Computed values

Task: estimate the HSE06 result for Ag₄InBi in F4̄3m (remark: doubtful).
Answer: transverse wave speed c_T in a polycrystalline solid 1.194 km s⁻¹ and Debye temperature from elastic wave velocities 145.5 K